DFT results

We ran r2SCAN+U ΔSCF, scaled to measurement on PbFCl-type BaBrF and found that its estimated energy of the first 4f–5d absorption band of Eu²⁺ is 3.48 eV.